First-principles data

1. YAl2Si2 in P-3m1, +2.4% uniaxial strain along [1-100], other dimensions held: PET-OMat-S (machine-learned potential) strain energy E_s 4.385 meV atom⁻¹, uniaxial stress (tension positive) 2.833 GPa